First-principles data

TlCl (space group Cmcm); HSE06; calculated least direct gap 3.06 eV [observed: TlCl (Pm-3m): smallest direct gap = 3.42 eV]
Cs2TiO3 (space group Cmce); HSE06; calculated least direct gap 5.64 eV